* Mn2CoKO6 (space group C2/m): Boltzmann equation in r2SCAN+U (remark: without scattering by spins) ratio of the largest to the smallest principal lattice thermal conductivity at 300 K in r2SCAN with a Hubbard U correction 19.3, lowest directional κL at 300 K (r²SCAN+U) 1.71 W/m-K, κl,avg (300 K, phonon BTE, r2SCAN+U) 21.97 W/m-K
* Mn2CoRbO6 (space group P-31m), temperature: 300: Boltzmann equation in r2SCAN+U ratio of the largest to the smallest principal lattice thermal conductivity at 300 K in r2SCAN with a Hubbard U correction 24.3, r2SCAN+U average phonon linewidth-to-frequency ratio at 300 K 0.7 %, κC/(κP + κC) at T = 300 K (r2SCAN+U phonon BTE) 1.00 %
* PtFeNaO4 (space group P21/c): Boltzmann equation in r2SCAN+U (remark: without scattering by spins) ratio of the largest to the smallest principal lattice thermal conductivity at 300 K in r2SCAN with a Hubbard U correction 1.5, lowest directional κL at 300 K (r²SCAN+U) 6.90 W/m-K, κl,avg (300 K, phonon BTE, r2SCAN+U) 8.35 W/m-K
* pseudolyonsite (copper(II) orthovanadate): Boltzmann equation in r2SCAN+U (remark: without scattering by spins) ratio of the largest to the smallest principal lattice thermal conductivity at 300 K in r2SCAN with a Hubbard U correction 3, lowest directional κL at 300 K (r²SCAN+U) 2.49 W/m-K, κl,avg (300 K, phonon BTE, r2SCAN+U) 5.77 W/m-K